{"compound": "cubic gallium arsenide", "system": "(As_{Ga} + H_{i}) complex, charge +1, atom: As with 1 H at 1.53 Å, 3 Ga at 2.45 to 2.46 Å and 1 As at 3.05 Å, 1.5 Å from the defect", "method": "r2SCAN ΔSCF", "remark": "such values missed their lab check; one k-point can split like atoms by about 0.3 eV", "core-level As 3d binding-energy shift (relative to the perfect crystal) [eV]": 0.33, "initial-state part of the As 3d shift (relative to the perfect crystal) [eV]": 0.19, "final-state (screening) part of the As 3d shift (relative to the perfect crystal) [eV]": 0.14}
{"compound": "diamond cubic Si", "space_group": "Fd-3m", "system": "As on Si's site next to interstitial C, charge -1, atom: As with 1 C at 1.88 Å and 3 Si at 2.33 to 2.74 Å, part of the defect", "method": "r2SCAN ΔSCF", "remark": "such values missed their lab check; one k-point can split like atoms by about 0.3 eV", "core-level As 3d binding-energy shift (relative to As on Si's site at charge +1) [eV]": -1.78, "initial-state part of the As 3d shift (relative to As on Si's site at charge +1) [eV]": -1.71, "final-state (screening) part of the As 3d shift (relative to As on Si's site at charge +1) [eV]": -0.07}
{"compound": "Al2O3 film on the As-terminated In0.5Ga0.5As(001) substrate", "system": "As atom (bonded to 2 Al at 2.47 to 2.51 Å, 1 In at 2.66 Å and 1 Ga at 2.70 Å; 0.6 Å into the In0.5Ga0.5As from the interface) in a stack", "method": "r2SCAN ΔSCF on HSE06 geometries", "remark": "atoms' shifts narrowly missed their lab check; one small model of the interface; the alloy is an ordered stand-in", "core-level As 3d binding-energy shift (relative to the mean line inside the In0.5Ga0.5As) [eV]": 0.53}
{"compound": "c-boron arsenide", "system": "Ti_{B}, charge +1, atom: As with 3 B at 2.03 to 2.11 Å and 1 Ti at 2.33 Å, 2.3 Å from the defect", "method": "r2SCAN ΔSCF", "remark": "such values missed their lab check", "core-level As 3d binding-energy shift (relative to the perfect crystal) [eV]": -0.04, "initial-state part of the As 3d shift (relative to the perfect crystal) [eV]": 0.13, "final-state (screening) part of the As 3d shift (relative to the perfect crystal) [eV]": -0.17}
{"compound": "sapphire (alumina)", "system": "As_{Al}, charge 0, atom: As with 6 O at 2.03 to 2.14 Å, part of the defect", "method": "HSE06 ΔSCF on r2SCAN geometries", "remark": "such values missed their lab check", "core-level As 3d binding-energy shift (relative to As on Al's site at charge +2) [eV]": -2.52}
{"compound": "CuAu-I ordered InGaAs2", "space_group": "P-4m2", "system": "Y_{Ga}, In and Ga in alternate (001) planes (the real alloy is mostly random), charge 0, atom: As with 1 Ga at 2.44 Å, 2 In at 2.61 Å and 1 Y at 2.75 Å, 2.7 Å from the defect", "method": "PBEsol ΔSCF on r2SCAN geometries", "remark": "such values missed their lab check; one k-point can split like atoms by about 0.3 eV", "core-level As 3d binding-energy shift (relative to the perfect crystal) [eV]": -0.33}
{"compound": "alpha-quartz SiO2", "space_group": "P3221", "system": "As on Si's site next to Zr on Si's site, charge +1, atom: As with 4 O at 1.66 to 1.69 Å, part of the defect", "method": "HSE06 ΔSCF on r2SCAN geometries", "remark": "such values missed their lab check", "core-level As 3d binding-energy shift (relative to As on Si's site at charge +1) [eV]": -0.39}
{"compound": "germanium-I", "system": "(As_{Ge} + H_{i}) complex, at the measured lattice, charge 0, atom: As with 4 Ge at 2.47 to 3.05 Å, part of the defect", "method": "PBEsol ΔSCF on r2SCAN geometries", "remark": "such values missed their lab check; one k-point can split like atoms by about 0.3 eV; less sure, as charge may have moved towards the hole", "core-level As 3d binding-energy shift (relative to As on Ge's site at charge +1) [eV]": -0.79}
{"compound": "wurtzite gallium nitride", "space_group": "P63mc", "system": "As_{N}, charge 0, atom: As with 4 Ga at 2.25 to 2.26 Å, part of the defect", "method": "r2SCAN ΔSCF", "remark": "such values missed their lab check", "core-level As 3d binding-energy shift (relative to As on Ga's site at charge +2) [eV]": -5.09, "initial-state part of the As 3d shift (relative to As on Ga's site at charge +2) [eV]": -5.17, "final-state (screening) part of the As 3d shift (relative to As on Ga's site at charge +2) [eV]": 0.08}
{"compound": "Al2O3 film on the As-terminated GaAs(001) substrate", "system": "As atom (bonded to 1 H at 1.51 Å, 1 As at 2.45 Å and 2 Ga at 2.52 to 2.55 Å; 1.6 Å into the GaAs from the interface) in a stack", "method": "PBEsol ΔSCF on HSE06 geometries", "remark": "atoms' shifts narrowly missed their lab check; one small model of the interface", "core-level As 3d binding-energy shift (relative to the mean line inside the GaAs) [eV]": 1.04, "initial-state part of the As 3d shift (relative to the mean line inside the GaAs) [eV]": 0.87, "final-state (screening) part of the As 3d shift (relative to the mean line inside the GaAs) [eV]": 0.17}
{"compound": "B3 aluminum arsenide", "system": "H_{i}, charge -1, atom: As with 4 Al at 2.41 to 2.44 Å, 2.8 Å from the defect", "method": "PBEsol ΔSCF on r2SCAN geometries", "remark": "such values missed their lab check", "core-level As 3d binding-energy shift (relative to the perfect crystal) [eV]": -0.53}
{"compound": "HfO2 film on the In-terminated InAs(001) substrate", "system": "As atom (bonded to 4 In at 2.61 to 2.89 Å; 1.9 Å into the InAs from the interface) in a stack", "method": "PBEsol ΔSCF on HSE06 geometries", "remark": "atoms' shifts narrowly missed their lab check; one small model of the interface", "core-level As 3d binding-energy shift (relative to the mean line inside the InAs) [eV]": -0.13, "initial-state part of the As 3d shift (relative to the mean line inside the InAs) [eV]": -0.10, "final-state (screening) part of the As 3d shift (relative to the mean line inside the InAs) [eV]": -0.03}